Computed values

Li2CoNi6Ga3 (space group I4/mmm), pair: Co Ni
functional: a learned potential
lowest two-atom swap energy from a machine-learned potential (MLIP-relaxed cells, no DFT relaxation): -0.11 eV
ΔE of the lowest-energy other atomic arrangement vs. the reference crystal by machine-learning force field (minimal cells, or any cell if clearly more stable than the reference, MLFF-relaxed and not DFT-relaxed): -5 meV/atom